Within r2SCAN, Mg3ZnTe4 [P-43m] (substrate: InSb(001)) is found to have an epitaxial strain on InSb(001) (best simple match) of 2.8 %, an ε_misfit on InSb(001) (best match with symmetry retained) of 2.8 % and an ε_misfit for the best simple lattice match to InSb(001) without symmetry breaking of 2.8 %.